Simulation summary

Compound; Space group; Case; Functional; Remark; Result
gas-phase dissociative electron attachment e⁻ + GaH2(NHtBu) → GaH2 + NHtBu⁻; -; -; ωB97M-V//ωB97X-D3(BJ); not checked against measurements; thermochemical threshold at 0 K 2.97 eV
(001)-stacked superlattice of perovskite-structured SrTiO3 and SrSnO3; -; 1/1 cation-layer period, stress-free, P1 symmetry; PBEsol; "not checked against measurements; its symmetry isn't settled"; "frequency of the lowest optical mode at Γ in the 40-atom cell without LO-TO splitting 14 cm^-1; frequency of the highest zone-center optical mode (40 atoms per cell, no LO/TO splitting) 779 cm^-1"
the reaction HBr* → Br* + H* on Mo(110) precovered with 6.2 Br per nm²; -; 1.12 nm² cell; optB88-vdW//rev-vdW-DF2; "the same calculation in rev-vdW-DF2 missed its lab check on clean surfaces' barriers; the saddle is mainly another motion than the bond's breaking; the clean surface's value is doubtful"; ΔETS relative to the clean surface (gas-phase reference for both) 0.02 eV
Ru(EtCp)2 adsorbed on Ge(100)-(2×1), with one H on each dimer atom; -; coverage 0.78 per nm², intact; r2SCAN+rVV10; -; "shortest non-bonded adsorbate Ru to surface H distance 3.17 angstrom; largest Ru-C bond length change upon adsorption 0.014 angstrom"
AlB2-type VB2; P6/mmm, #191; -; LAK; not checked against measurements; "specific Sharvin conductance, (0001) plane 1.18 ×10¹⁵ S/m²; specific Sharvin conductance, (10-10) plane 0.991 ×10¹⁵ S/m²; specific Sharvin conductance, (11-20) plane 0.995 ×10¹⁵ S/m²; specific Sharvin conductance, (10-11) plane 1.05 ×10¹⁵ S/m²; mean ballistic G/A, averaged over all planes 1.04 ×10¹⁵ S/m²"
Ru(0001), with a quarter layer of O in hcp hollows (2×2); -; "surface Ru atom (bonded to O and 9 Ru, and to C of the adsorbate; 1.0 Å below the adsorbate-free surface's top heavy atom; one of 2 alike) beside the adsorbed product of the step ZnEt2 → ZnEt* + Et*, coverage 0.99 per nm²"; r2SCAN on r2SCAN+rVV10 geometries; the product may have lower forms; "initial-state Bader charge of Ru (no core hole) 0.32 e; final-state partial charge on Ru from Bader analysis, including the charge of the core hole -0.01 e; spread of the Ru 3d5/2 initial-state shifts across like atoms (highest minus lowest) 0.06 eV"
gas-phase dissociative ionization e⁻ + AlH2(iBu) → AlH(iBu) + H⁺ + 2 e⁻; -; -; PBE0-D3(BJ)//ωB97X-D3(BJ); not checked against measurements; thermochemical threshold at 0 K 17.00 eV
amorphous InGaZnO4 (a-InGaZnO4); -; O atom (bonded to 1 In, 1 Ga and 2 Zn at 1.88 to 2.44 Å), no defects, quench #7; LAK on r2SCAN geometries; "such values missed their lab check; a learned potential made the glass; the sign means little, as η is near 1"; electric quadrupole coupling constant C_Q of the O-17 nucleus 2.09 MHz
Be and Ge co-doped wurtzite AlN (4.17% and 4.17% of cation sites, respectively); -; no applied stress, one SQS realization with cell contents Al44Be2Ge2N48; r2SCAN+rVV10; -; "effective number of nearest neighbors of Al 4.0; mean bond length at Al sites 1.886 angstrom; effective number of nearest neighbors of Be 4.0; mean bond length at Be sites 1.825 angstrom; effective number of nearest neighbors of Ge 4.0; mean bond length at Ge sites 1.871 angstrom"
PF3* adlayer on Mo–Si-terminated tetragonal MoSi2(110); -; slab area 1.25 × 10⁻¹⁴ cm² per cell; optB88-vdW//rev-vdW-DF2; not checked against measurements; average adsorption energy per adsorbate at a coverage of 5.6 nm⁻² (negative if bound) -1.81 eV
bare monoclinic HfO2(-111); -; Ti atom (bonded to 4 Cl, and to O of the surface) of intact adsorbed TiCl4, coverage 0.76 per nm²; r2SCAN on r2SCAN+rVV10 geometries; less sure, as electrons probably drifted into a level that the hole pulls down; "final-state partial charge on Ti from Bader analysis, including the charge of the core hole 1.83 e; Bader electron gain ΔN of the adsorbate in response to core ionization (overestimates the transferred charge) 0.55"
α-quartz SiO2(0001) with 9.7 × 10¹⁴ F atoms/cm²; -; etch step (*O)2SiF2 + HF(g) + HF(g) → (*O)SiF3 + *OH + HF(g) (HF breaking the Si-O back bond, with a second HF as the proton's relay), simulation box with 1.44 nm² in-plane area; HSE06-D3(BJ)//r2SCAN+rVV10 with a ωB97M-V cluster correction; not checked against measurements; "pre-reaction coadsorption energy of the two molecules (negative values indicate binding) -0.52 eV; reaction energy from separated reactants to separated products -0.01 eV; reaction energy from separated reactants to adsorbed products -0.26 eV"
4H-SiC; -; Ta_i, lowest-energy configuration for each charge state; HSE06; not checked against measurements; "Ω_rel for q = +2 with EF at the valence-band maximum 17.8 Å³; Ω_rel for q = +2 with EF at the conduction-band minimum 18.6 Å³; slope of defect formation energy vs. (001) biaxial tensile strain, charge state +2, Fermi level at VBM -471 meV/%; strain derivative of the defect formation energy for uniaxial stress along [100] (tensile strain positive), charge state +2, EF at the VBM, minimum over defect orientations -200 meV/%; max ∂E_form/∂ε for [100] uniaxial stress, tension positive, maximum taken over orientations, charge state q = +2, εF = VBM -179 meV/%"
amorphous TiO2 with 4.1 OH per nm²; -; (benzene)(1,3-cyclohexadiene)ruthenium adsorbed, 1.46 nm² cell; optB88-vdW//r2SCAN+rVV10; "not checked against measurements; one patch of a glass that a learned potential made"; E_ads of the molecule (negative = bound) -1.28 eV
amorphous Ga2O3 (a-Ga2O3); -; mean spectrum of 8 random O atoms, pristine, quenched model 4, 1 eV broadening, energies calibrated against the measured ZnO peak; r2SCAN with a full core hole; "such values missed their lab check; a learned potential made the glass"; "E_onset (O K-edge, σ = 0.25 Mb) 532.73 eV; intensity-weighted mean energy of the O K-edge absorption (528–548 eV) 538.92 eV; E_peak (O K-edge XAS, peak 1 of 2) 534.4 eV; energy position of oxygen K-edge XANES peak 2 of 2 539.8 eV"
CCHCHCHCCHCHC(ads) → CCHCHCHC(ads) + CHCHC(ads) on I-covered Rh(111), initial I coverage 3.0 atoms nm⁻²; -; slab area 1.01 × 10⁻¹⁴ cm² per cell; optB88-vdW//rev-vdW-DF2; not checked against measurements; reaction energy at infinite separation of the adsorbed species -0.38 eV
diamond cubic Si; Fd-3m; As on Si's site next to C on Si's site, charge -1, C3v symmetry, local vibrational mode: the only one, 2-fold degenerate; HSE06 at r2SCAN's lattice; -; harmonic wavenumber for a supercell of 64 lattice sites with single-k-point sampling 814 cm^-1
ordered Sc0.125Al0.875N; Cm, #8; Fe_Sc, ordered phase of the alloy; DD-RSH-CAM; -; "minimum Fe–N interatomic distance in charge state -1 2.03 angstrom; off-centre displacement of the Fe atom at charge -1 0.04 angstrom"
an isolated pair of neutral F and Ni atoms; -; lowest electronic state found, classical scattering by the repulsive part of the potential, F striking Ni at rest, by laboratory energy; scalar-relativistic r2SCAN; not checked against measurements; "nuclear stopping cross section at 132 eV 110 eV Å²; nuclear stopping cross section at 397 eV 189 eV Å²; nuclear stopping cross section at 1324 eV 309 eV Å²; nuclear stopping cross section at 3971 eV 426 eV Å²"
amorphous In-Ga-Zn oxide (In:Ga:Zn = 2:1:2); -; "In atom (bonded to 6 O; 3.38 Å from the defect) at interstitial H (charge -1; as a hydroxyl; nearest metals Ga at 2.3 Å, In at 2.4 Å, Zn at 2.7 Å, In at 2.7 Å and Zn at 2.8 Å)"; LAK on r2SCAN geometries; "such values missed their lab check, which had only other elements; a learned potential made the glass; it may ionize in a larger cell; metals trap two of the electrons, and in HSE06 such forms are almost never as stable as charge +1"; C_Q(¹¹⁵In) 144 MHz
CH3CH2CH2CH3 adsorbate on the Ni/Si-terminated NiSi(111) facet; -; -; rev-vdW-DF2; -; adsorbate C–C bond length 1.53 angstrom
amorphous oxide with a metal composition of In:Ga:Zn = 1:4:1; -; "O atom (bonded to 1 In and 2 Ga; 3.69 Å from the defect) at interstitial H (charge -1; as a hydroxyl; nearest metals Ga at 2.4 Å, Ga at 2.5 Å, Ga at 2.9 Å, In at 3.1 Å and Ga at 3.3 Å)"; HSE06 on r2SCAN geometries; "such values missed their lab check; a learned potential made the glass; metals trap two of the electrons, and in HSE06 such forms are almost never as stable as charge +1"; electric quadrupole coupling constant C_Q of the O-17 nucleus 5.59 MHz
reaction HI* + O* → OH* + I* on Si-terminated CoSi2(111); -; -; RPBE//rev-vdW-DF2; -; E_act vs. separately adsorbed reactants 0.02 eV
gas-phase ion-pair formation e⁻ + ZnEt2(NMe3) → ZnEt(NMe3)⁺ + C2H5⁻ + e⁻; -; -; r2SCAN-D4//ωB97X-D3(BJ); not checked against measurements; thermochemical threshold at 0 K 7.78 eV